crystal & symmetry & case & method & remark & result \\
\hline
WMo & Fd-3m & (111) surface, 14.5 Å film & PET-MAD-S 1.6 (machine-learned potential) & - & surface energy 3.69 J/m2 \\
AmOBr (americium(III) oxybromide) & P4/nmm, no. 129 & - & r²SCAN & - & largest spin moment on one atom 5.426 μB \\
NbCoB$_{2}$(010) slab & Pnma, no. 62 & 4.7 Å thin film & r²SCAN & - & mean distance to the nearest neighbour 1.960 Å; distance between the film's outermost nuclei 3.175 Å; shortest distance between two atoms 1.774 Å \\
Zr2MoGe2 & P4/mbm & (100) surface, 10.2 Å film & r²SCAN+SOC & doubtful: it includes the strain energy of another functional's geometry & surface energy 2.36 J/m2 \\
KNbO$_{3}$ (potassium metaniobate) & Amm2, no. 38 & nitrogen incorporated on the oxygen sublattice (N$_{\mathrm{O}}$) (5-fold site), 1/24 substitution & AM05 & - & net spin moment of the cell 1.001 μB; largest spin moment on one atom 0.473 μB \\
BaNiGe$_{2}$ & R$\bar{3}$m, no. 166 & - & LDA & - & calculated band gap 0.00 eV \\
Pt$_{3}$In$_{2}$ & P6$_{3}$/mmc, no. 194 & iron incorporated on the indium sublattice (Fe$_{\mathrm{In}}$) (site 3 of 3), 1/16 substitution & HSE06 & - & substitution energy 1.10 eV \\
Ga$_{4}$BP$_{4}$Sb(11$\bar{2}$0) slab & R3m, no. 160 & 3.8 Å thin film & r²SCAN & - & surface energy 0.40 J/m2 \\
NiCuAl$_{3}$ & P3m1, no. 156 & - & EAM (force field) & - & bulk modulus 88 GPa \\
MgCd4S3Te2 & I-4m2 & (100) surface, 6.5 Å film & r²SCAN+D3(BJ)-ATM & - & electron affinity 3.87 eV \\
Hf$_{5}$RuRh$_{4}$(110) slab & P4/mmm, no. 123 & 9.3 Å thin film & GGA-PBEsol & - & surface energy 1.82 J/m2 \\
HgSb$_{2}$S$_{2}$Cl$_{2}$ & C2/m, no. 12 & - & HSE06 & doubtful: it relaxed to a cell whose proportions differ from the given one's by over 8% & mean electron mass 0.31 m_e \\
ZnSiO$_{3}$ (zinc metasilicate) & Ibam, no. 72 & gallium incorporated on the silicon sublattice (Ga$_{\mathrm{Si}}$), 1/12 substitution & HISS & - & calculated widest gap near the Fermi level 4.862 eV; net spin moment of the cell 1 μB; largest spin moment on one atom 0.489 μB \\
Sr$_{2}$Pd$_{2}$Au$_{2}$As$_{2}$BiSb & Imma, no. 74 & - & r²SCAN & - & energy of formation -0.65 eV/atom \\
Sc6O5 & C2/m & F substituting for O (site 3 of 3), 1 in 15 & OFR2 & - & density of states within about 0.4 eV of the Fermi level 0.490 states/eV per atom \\
LaCuO$_{3}$ & R$\bar{3}$c, no. 167 & erbium incorporated on the lanthanum sublattice (Er$_{\mathrm{La}}$), 1/8 substitution & HSE06 & - & density of states within about 0.4 eV of the Fermi level 0.029 states/eV per atom; spin polarisation near the Fermi level 11.31 %; net spin moment of the cell 10.99 μB; largest spin moment on one atom 2.968 μB \\
Nb$_{4}$B$_{7}$C & P$\bar{6}$m2, no. 187 & - & r²SCAN & - & energy of formation -0.51 eV/atom \\
WMn$_{2}$Al(110) slab & Fm$\bar{3}$m, no. 225 & 6.2 Å thin film & r²SCAN & - & net moment 1.00 μB/atom \\
MnP-type palladium monogermanide(110) slab & - & 4.5 Å thin film & GGA-PBEsol & - & work function 4.78 eV \\
ScZr$_{2}$Rh$_{4}$Zn(11$\bar{2}$0) slab & R$\bar{3}$m, no. 166 & 9.0 Å thin film & r²SCAN & - & mean distance to the nearest neighbour 2.659 Å; distance between the film's outermost nuclei 7.138 Å; shortest distance between two atoms 2.576 Å \\
ordered In$_{0.5}$Ga$_{0.375}$Al$_{0.125}$Sb & Pm, no. 6 & zinc incorporated on the gallium sublattice (Zn$_{\mathrm{Ga}}$) (site 1 of 3), 1/6 substitution & r²SCAN & - & lattice constant a 7.751 Å; lattice constant b 4.455 Å; lattice constant c 14.76 Å; mean distance from the doped site to its 4 nearest neighbours 2.656 Å; change in volume per atom -0.416 % \\
Ba$_{2}$HgSb$_{2}$ & Cmc2$_{1}$, no. 36 & - & PET-OMat-S (machine-learned potential) & without LO-TO splitting & top optical phonon 116 cm-1 \\
Fe2Co2PtNi & P-3m1 & (10-10) surface, 14.0 Å film & GGA-PBEsol & - & density of states within about 0.2 eV of the Fermi level 0.784 states/eV per atom; spin polarisation near the Fermi level -54.09 %; largest spin moment on one atom 2.946 μB \\
TaNbVW & F-43m & (110) surface, 6.7 Å film & PET-OMat-S (machine-learned potential) & - & surface energy 2.40 J/m2 \\
Mg$_{2}$ScBiO$_{6}$ & R3, no. 146 & hafnium incorporated on the scandium sublattice (Hf$_{\mathrm{Sc}}$), 1/7 substitution & r²SCAN & - & calculated widest gap near the Fermi level 2.362 eV; calculated gap between filled and empty levels 0.000 eV \\
Nb$_{3}$Ag$_{2}$ & I4/mmm, no. 139 & - & GGA-PBEsol & - & bulk modulus 163 GPa \\
Cu7Si & Fm-3m & Ge substituting for Si, 1 in 4 & r²SCAN & - & lattice constant a 7.185 Å; mean distance from the doped site to its 12 nearest neighbours 2.572 Å; change in volume per atom 0.776 % \\
BaSc$_{2}$As$_{2}$(100) slab & I4/mmm, no. 139 & 4.4 Å thin film & GGA-PBEsol & - & calculated band gap 0.00 eV \\
TaW$_{2}$Mo$_{8}$(001) slab & C2/m, no. 12 & 17.8 Å thin film & r²SCAN & - & calculated band gap 0.00 eV \\
Mg$_{3}$Ga$_{2}$Si$_{3}$N$_{8}$ & P$\bar{4}$, no. 81 & neutral magnesium vacancy (V$_{\mathrm{Mg}}$) (site 2 of 2), calculated in a cell of 32 atoms & B3PW91 & doubtful & calculated widest gap near the Fermi level 1.796 eV \\
Au$_{3}$Ag$_{2}$In$_{4}$ & P3m1, no. 156 & - & r²SCAN & - & lattice constant a 4.513 Å; lattice constant c 11.55 Å; density 10.32 g/cm³; mean distance to the nearest neighbour 2.772 Å; shortest distance between two atoms 2.740 Å \\
RbK2ReO4 & No. 82 & - & LDA & doubtful & mean electron mass 3.10 m_e \\